Computed values

According to HSE06+D3, BCa2N in C2/m has a share of the heat-carrying phonons' scattering that is by four-phonon collisions at 300 K by the Boltzmann equation in HSE06 of 4.1 % and a free path beyond which half of the heat is carried at 300 K by the Boltzmann equation in HSE06 of 51.9 nm.
According to HSE06 hybrid DFT, inverse spinel NiFe2O4 in Imma (temperature: 300) has a share of the heat-carrying phonons' scattering that is by four-phonon collisions at 300 K by the Boltzmann equation in HSE06 of 4.2 % and a free path beyond which half of the heat is carried at 300 K by the Boltzmann equation in HSE06 of 195.0 nm.
At the HSE06 hybrid DFT level, MgNi2F6 in P-31m (temperature: 300) shows a share of the heat-carrying phonons' scattering that is by four-phonon collisions at 300 K by the Boltzmann equation in HSE06 of 6.0 % and a free path beyond which half of the heat is carried at 300 K by the Boltzmann equation in HSE06 of 18.2 nm.
According to HSE06+D3, Sn2Te3 in Pnma (temperature: 300) has a share of the heat-carrying phonons' scattering that is by four-phonon collisions at 300 K by the Boltzmann equation in HSE06 of 16.7 % and a free path beyond which half of the heat is carried at 300 K by the Boltzmann equation in HSE06 of 10.5 nm.
At the HSE06 hybrid DFT level, Mn3NiO12Y4 in P-1 (temperature: 300) shows a share of the heat-carrying phonons' scattering that is by four-phonon collisions at 300 K by the Boltzmann equation in HSE06 of 5.4 % and a free path beyond which half of the heat is carried at 300 K by the Boltzmann equation in HSE06 of 35.8 nm.
According to HSE06+D3, As4HgSn2Zn in I-4 (temperature: 300) has a share of the heat-carrying phonons' scattering that is by four-phonon collisions at 300 K by the Boltzmann equation in HSE06 of 25.4 % and a free path beyond which half of the heat is carried at 300 K by the Boltzmann equation in HSE06 of 86.4 nm.
At the HSE06+D3 level, Pt2Se3 in R-3m shows a share of the heat-carrying phonons' scattering that is by four-phonon collisions at 300 K by the Boltzmann equation in HSE06 of 4.3 %, a free path beyond which half of the heat is carried at 300 K by the Boltzmann equation in HSE06 of 67.9 nm and a share of the lattice thermal conductivity in HSE06 at 300 K that is left in grains of 50 nm of 42.3 %.
At the HSE06 hybrid DFT level, Na2Ni3O6 in C2/m (temperature: 300) shows a share of the heat-carrying phonons' scattering that is by four-phonon collisions at 300 K by the Boltzmann equation in HSE06 of 10.3 % and a free path beyond which half of the heat is carried at 300 K by the Boltzmann equation in HSE06 of 22.5 nm.
At the HSE06 hybrid DFT level, Y2GaSe in Cmcm (temperature: 300, grain: 1) shows a share of the heat-carrying phonons' scattering that is by four-phonon collisions at 300 K by the Boltzmann equation in HSE06 of 15.6 % and a free path beyond which half of the heat is carried at 300 K by the Boltzmann equation in HSE06 of 29.3 nm.
At the HSE06+D3 level, Sn3Te4 in R-3m shows a share of the heat-carrying phonons' scattering that is by four-phonon collisions at 300 K by the Boltzmann equation in HSE06 of 8.1 % and a free path beyond which half of the heat is carried at 300 K by the Boltzmann equation in HSE06 of 18.9 nm.
According to HSE06 hybrid DFT, MoO3Y in Pnma (temperature: 300) has a share of the heat-carrying phonons' scattering that is by four-phonon collisions at 300 K by the Boltzmann equation in HSE06 of 25.0 % and a free path beyond which half of the heat is carried at 300 K by the Boltzmann equation in HSE06 of 4.3 nm.
At the HSE06 hybrid DFT level, Al3C3Lu in Pbca (temperature: 300) shows a share of the heat-carrying phonons' scattering that is by four-phonon collisions at 300 K by the Boltzmann equation in HSE06 of 15.4 % and a free path beyond which half of the heat is carried at 300 K by the Boltzmann equation in HSE06 of 14.9 nm.
According to HSE06 hybrid DFT, B2EuS4 in P2_1/c (temperature: 300) has a share of the heat-carrying phonons' scattering that is by four-phonon collisions at 300 K by the Boltzmann equation in HSE06 of 9.0 % and a free path beyond which half of the heat is carried at 300 K by the Boltzmann equation in HSE06 of 15.5 nm.
At the HSE06 hybrid DFT level, BaF6Ni2 in P-31m (temperature: 300) shows a share of the heat-carrying phonons' scattering that is by four-phonon collisions at 300 K by the Boltzmann equation in HSE06 of 10.0 % and a free path beyond which half of the heat is carried at 300 K by the Boltzmann equation in HSE06 of 18.7 nm.
According to HSE06 hybrid DFT, SnV3O9 in Cc (temperature: 300) has a share of the heat-carrying phonons' scattering that is by four-phonon collisions at 300 K by the Boltzmann equation in HSE06 of 14.5 %, a free path beyond which half of the heat is carried at 300 K by the Boltzmann equation in HSE06 of 44.6 nm and a rise in the lattice thermal conductivity in HSE06 at 300 K with one isotope of each element of 0.21 %.
At the HSE06 hybrid DFT level, SSc2Si in I4_1/amd (temperature: 300) shows a share of the heat-carrying phonons' scattering that is by four-phonon collisions at 300 K by the Boltzmann equation in HSE06 of 12.0 % and a free path beyond which half of the heat is carried at 300 K by the Boltzmann equation in HSE06 of 40.5 nm.
At the HSE06 hybrid DFT level, BaCoN2Sr in C2/m (temperature: 300) shows a share of the heat-carrying phonons' scattering that is by four-phonon collisions at 300 K by the Boltzmann equation in HSE06 of 6.7 % and a free path beyond which half of the heat is carried at 300 K by the Boltzmann equation in HSE06 of 28.3 nm.
According to HSE06 hybrid DFT, wolframite-type MnO4W (temperature: 300) has a share of the heat-carrying phonons' scattering that is by four-phonon collisions at 300 K by the Boltzmann equation in HSE06 of 6.5 % and a free path beyond which half of the heat is carried at 300 K by the Boltzmann equation in HSE06 of 13.0 nm.
According to HSE06 hybrid DFT, MgMnTe2 in I-42d (temperature: 300) has a share of the heat-carrying phonons' scattering that is by four-phonon collisions at 300 K by the Boltzmann equation in HSE06 of 26.7 % and a free path beyond which half of the heat is carried at 300 K by the Boltzmann equation in HSE06 of 314.0 nm.
According to HSE06 hybrid DFT, Gd2O5Zr in Pnma (temperature: 300) has a share of the heat-carrying phonons' scattering that is by four-phonon collisions at 300 K by the Boltzmann equation in HSE06 of 3.9 % and a free path beyond which half of the heat is carried at 300 K by the Boltzmann equation in HSE06 of 53.2 nm.
According to HSE06+D3, CuMnCl3 in R-3 (temperature: 300) has a share of the heat-carrying phonons' scattering that is by four-phonon collisions at 300 K by the Boltzmann equation in HSE06 of 15.5 % and a free path beyond which half of the heat is carried at 300 K by the Boltzmann equation in HSE06 of 28.8 nm.
At the HSE06 hybrid DFT level, FeO in C2/c (temperature: 300) shows a share of the heat-carrying phonons' scattering that is by four-phonon collisions at 300 K by the Boltzmann equation in HSE06 of 8.1 % and a free path beyond which half of the heat is carried at 300 K by the Boltzmann equation in HSE06 of 15.6 nm.
According to HSE06 hybrid DFT, PdSnF6 in R-3 (temperature: 300) has a share of the heat-carrying phonons' scattering that is by four-phonon collisions at 300 K by the Boltzmann equation in HSE06 of 25.6 % and a free path beyond which half of the heat is carried at 300 K by the Boltzmann equation in HSE06 of 16.7 nm.
According to HSE06 hybrid DFT, CuFeO3 in R-3 (temperature: 300) has a share of the heat-carrying phonons' scattering that is by four-phonon collisions at 300 K by the Boltzmann equation in HSE06 of 4.2 % and a free path beyond which half of the heat is carried at 300 K by the Boltzmann equation in HSE06 of 60.5 nm.